compound, case, functional, remark, result
fluorinated (1̄11)-oriented slab of monoclinic HfO₂ with 18.3 × 10¹⁴ fluorine atoms per cm², "ligand transfer F* + Zn(CH3)2 → CH3* + ZnF(CH3), which hands CH3 to a top Hf atom (originally bonded to 5 F and 3 O), periodic surface cell, 1.31 nm² in area", transition-state theory on RPBE//r2SCAN+rVV10, "r2SCAN+rVV10 missed its lab check on barriers; a lower path may exist; the products lie above the transition state; the starting site has a lower form; the surface is metastable, as it has a lower form", "log10 of the rate of crossing the barrier in s⁻¹ (from the gas at 1 Torr, per free site, 150 °C) -16.9; log10 of the rate of crossing the barrier in s⁻¹ (from the gas at 1 Torr, per free site, 250 °C) -13.5; log10 of the rate of crossing the barrier in s⁻¹ (from the gas at 1 Torr, per free site, 350 °C) -11.1"
Si(111) with one F on each top Si atom, "etch step (*Si)3Si• + SF4(g) → (*Si)3SiF + SF3(g) (the dangling bond taking F from SF4), periodic surface cell, 1.15 nm² in area", transition-state theory on HSE06-D3(BJ)//r2SCAN+rVV10, this method missed its lab check on barriers; semilocal DFT tends to lower or remove radicals' barriers, "log10 of the rate of crossing the barrier in s⁻¹ (from the gas at 1 Torr, per free site, 25 °C) 1.7; log10 of the rate of crossing the barrier in s⁻¹ (from the gas at 1 Torr, per free site, 250 °C) 1.8; log10 of the rate of crossing the barrier in s⁻¹ (from the gas at 1 Torr, per free site, 600 °C) 2.1; log10 of the rate constant of crossing the barrier in s⁻¹ (from the adsorbed state, 25 °C) 8.6; log10 of the rate constant of crossing the barrier in s⁻¹ (from the adsorbed state, 250 °C) 10.4; log10 of the rate constant of crossing the barrier in s⁻¹ (from the adsorbed state, 600 °C) 11.4"
(101) surface of α-cristobalite SiO₂ with a single-silanol density of 4.9 nm⁻², "etch step (*O)3TiF + HCl(g) → (*O)2TiClF···*OH (HCl adding across the Ti-O back bond; Ti in place of the reacting Si atom), simulation box with 1.63 nm² in-plane area", transition-state theory on HSE06-D3(BJ)//r2SCAN+rVV10 with a CCSD(T) cluster correction, r2SCAN+rVV10 missed its lab check on barriers, "log10 of the rate of crossing the barrier in s⁻¹ (from the gas at 1 Torr, per free site, 25 °C) -1.6; log10 of the rate of crossing the barrier in s⁻¹ (from the gas at 1 Torr, per free site, 250 °C) 0.2; log10 of the rate of crossing the barrier in s⁻¹ (from the gas at 1 Torr, per free site, 600 °C) 1.3; log10 of the rate constant of crossing the barrier in s⁻¹ (from the adsorbed state, 25 °C) 0.8; log10 of the rate constant of crossing the barrier in s⁻¹ (from the adsorbed state, 250 °C) 5.7; log10 of the rate constant of crossing the barrier in s⁻¹ (from the adsorbed state, 600 °C) 8.3"
(0001) surface of β-Si₃N₄ covered by 6.0 NH₂ and 6.0 NH per nm², "reaction N-HfCl2(NH2)* + NH3 → N-HfCl(NH2)2* + HCl (co-reactant's ligand exchange; following N-H* + HfCl4 → N-HfCl3* + HCl and then N-HfCl3* + NH3 → N-HfCl2(NH2)* + HCl; the grafted Hf is bonded to one N and three NH2 of the surface), slab model with a 1.50 nm² lateral cell", transition-state theory on HSE06-D3(BJ)//r2SCAN+rVV10, r2SCAN+rVV10 missed its lab check on barriers; the products lie above the transition state, "log10 of the rate of crossing the barrier in s⁻¹ (from the gas at 1 Torr, per free site, 100 °C) -4.6; log10 of the rate of crossing the barrier in s⁻¹ (from the gas at 1 Torr, per free site, 200 °C) -3.1; log10 of the rate of crossing the barrier in s⁻¹ (from the gas at 1 Torr, per free site, 300 °C) -2.2; log10 of the rate of crossing the barrier in s⁻¹ (from the gas at 1 Torr, per free site, 400 °C) -1.5; log10 of the rate constant of crossing the barrier in s⁻¹ (from an intermediate, 100 °C) -2.2; log10 of the rate constant of crossing the barrier in s⁻¹ (from an intermediate, 200 °C) 0.9"
otherwise H-passivated Si(001)-2×1 surface with rebonded SB steps, "reaction SiH3CH3(g) → SiH2CH3* + H* (dissociative adsorption; SiH2CH3 goes to the Ge atom and H to the Si atom) at two neighbouring rebonded atoms at a step's foot (bare Si and bare Ge), slab model with a 4.73 nm² lateral cell", transition-state theory on r2SCAN+rVV10, this method missed its lab check on barriers, "log10 of the rate of crossing the barrier in s⁻¹ (from the gas at 1 Torr, per free site, 400 °C) 4.1; log10 of the rate of crossing the barrier in s⁻¹ (from the gas at 1 Torr, per free site, 600 °C) 3.7; log10 of the rate of crossing the barrier in s⁻¹ (from the gas at 1 Torr, per free site, 800 °C) 3.4; log10 of the rate of crossing the barrier in s⁻¹ (from the gas at 1 Torr, per free site, 1000 °C) 3.3; log10 of the rate constant of crossing the barrier in s⁻¹ (from the adsorbed state, 400 °C) 10.9; log10 of the rate constant of crossing the barrier in s⁻¹ (from the adsorbed state, 600 °C) 11.2"
Si(001)-(2×1):Cl with a single C atom directly beneath the reaction site, "reaction SiCl2(g) + Cl* → SiCl3* (insertion in a surface bond) at a surface Si atom, slab model with a 2.36 nm² lateral cell", transition-state theory on ωB97M-V//r2SCAN+rVV10 with a CCSD(T) cluster correction, not checked against measurements, "log10 of the rate of crossing the barrier in s⁻¹ (from the gas at 1 Torr, per free site, 400 °C) -0.9; log10 of the rate of crossing the barrier in s⁻¹ (from the gas at 1 Torr, per free site, 600 °C) -0.4; log10 of the rate of crossing the barrier in s⁻¹ (from the gas at 1 Torr, per free site, 800 °C) -0.1; log10 of the rate of crossing the barrier in s⁻¹ (from the gas at 1 Torr, per free site, 1000 °C) 0.2; log10 of the rate constant of crossing the barrier in s⁻¹ (from the adsorbed state, 400 °C) 7.8; log10 of the rate constant of crossing the barrier in s⁻¹ (from the adsorbed state, 600 °C) 8.6"
"fluorinated bixbyite In2O3(111), with 3.4 F per nm²", "ligand transfer F* + HI → I* + HF, which hands I to a top In atom (originally bonded to 3 O and 3 F), 1.78 nm² cell", transition-state theory on r2SCAN+rVV10, this method missed its lab check on barriers, "log10 of the rate of crossing the barrier in s⁻¹ (from the gas at 1 Torr, per free site, 150 °C) -0.7; log10 of the rate of crossing the barrier in s⁻¹ (from the gas at 1 Torr, per free site, 250 °C) -0.1; log10 of the rate of crossing the barrier in s⁻¹ (from the gas at 1 Torr, per free site, 350 °C) 0.3; log10 of the rate constant of crossing the barrier in s⁻¹ (from the adsorbed state, 150 °C) 5.8; log10 of the rate constant of crossing the barrier in s⁻¹ (from the adsorbed state, 250 °C) 7.0; log10 of the rate constant of crossing the barrier in s⁻¹ (from the adsorbed state, 350 °C) 7.8"
(100)-oriented copper with a clean surface, "etch step HF(g) → F (on 2 Cu) + H (on 2 Cu) (HF breaking its H-F bond), periodic surface cell, 1.01 nm² in area", transition-state theory on RPBE//r2SCAN+rVV10, not checked against measurements, "log10 of the rate of crossing the barrier in s⁻¹ (from the gas at 1 Torr, per free site, 25 °C) -8.2; log10 of the rate of crossing the barrier in s⁻¹ (from the gas at 1 Torr, per free site, 250 °C) -3.3; log10 of the rate of crossing the barrier in s⁻¹ (from the gas at 1 Torr, per free site, 600 °C) -0.5"